{"formula": "K₂NbCl₂Br₄", "sg": "C2/m", "case": "at a pressure of 0.5 GPa", "xc": "r²SCAN", "density of states within about 0.2 eV of the Fermi level [states/eV per atom]": 1.007}
{"formula": "SrScAuSe₃", "sg": "P2₁/m", "xc": "r²SCAN", "density [g/cm³]": 6.459, "mean distance to the nearest neighbour [Å]": 2.740, "lattice constant a [Å]": 8.040, "lattice constant b [Å]": 4.037, "lattice constant c [Å]": 9.327, "β of the conventional cell [°]": 105.8}
{"formula": "HfTiGe₂O₈", "sg": "C2/m", "xc": "HSEsol", "theoretical band gap [eV]": 3.04}
{"formula": "CO2", "sg": "Pnma", "xc": "MGGAC", "mean electron effective mass [m_e]": 0.73}
{"formula": "MgLa₂SiO₆", "sg": "R3̄", "case": "-3.6% (0001) biaxial strain", "xc": "PET-OMat-S (machine-learned potential)", "volume [Å³/atom]": 10.8}
{"formula": "CrPtAl", "sg": "P6₃/mmc", "xc": "LDA", "remark": "not the ground state", "theoretical band gap [eV]": 0.00}
{"formula": "β-Y₂NCl₃", "case": "uniaxial ε_[010] = +2.4%, ε_⊥ = 0", "xc": "HSE06", "theoretical smallest direct gap [eV]": 3.789}
{"formula": "hexagonal Pu₂O₃", "case": "+1.2% [112̄0] uniaxial strain", "xc": "HSE06", "net magnetic moment [μB/atom]": 2.00}